Simulation summary

Nb5Co4Ru2Pt (space group Imm2) by HISS -> D(E) averaged from about 0.4 eV below to about 0.4 eV above E_F 0.558 states/eV per atom
Hf4ZnGa (space group P4/mcc), silicon-on-gallium substitution (Si_Ga), 1 in 4 by vdW-DF3-opt1 -> D(E) averaged from about 0.4 eV below to about 0.4 eV above E_F 1.063 states/eV per atom
Nb4VRu (space group P4/mmm), platinum-on-ruthenium substitution (Pt_Ru), 1 in 4 by r2SCAN+SOC -> D(E) averaged from about 0.4 eV below to about 0.4 eV above E_F 0.917 states/eV per atom
Cr3Si-type trimolybdenum silicide, lithium-on-silicon substitution (Li_Si), 1 in 8 by DFT (PBEsol) -> D(E) averaged from about 0.4 eV below to about 0.4 eV above E_F 0.471 states/eV per atom
TiInNi2O6 (space group R3) by DFT (PBEsol) -> D(E) averaged from about 0.4 eV below to about 0.4 eV above E_F 0.305 states/eV per atom, spin polarisation of the electronic states near the Fermi level 37.44 %, largest on-site spin moment 1.137 μB, mixing enthalpy with respect to R3c InNiO3 and R3c TiNiO3 11.08 meV atom⁻¹
Cu4Zn4Al (space group I4/mmm), gold-on-zinc substitution (Au_Zn), 1 in 12 by r2SCAN meta-GGA -> D(E) averaged from about 0.4 eV below to about 0.4 eV above E_F 0.237 states/eV per atom
FeGa5 (space group I4/mcm), aluminum-on-iron substitution (Al_Fe), 1 in 8 by r2SCAN meta-GGA -> D(E) averaged from about 0.4 eV below to about 0.4 eV above E_F 0.393 states/eV per atom, spin polarisation of the electronic states near the Fermi level -35.70 %, largest on-site spin moment 1.906 μB
TiCoAl (space group I4mm), Zr substituting for Ti, 1 in 9 by DFT (PBEsol) -> D(E) averaged from about 0.4 eV below to about 0.4 eV above E_F 0.937 states/eV per atom